CdHgZnTe3 in Imm2 was studied in r2SCAN, where its calculated band gap equals 0.65 eV.
NaS in R3m, rhombohedral (with the lattice vectors of NaSe) was studied in HSE06, where its calculated band gap equals 2.18 eV.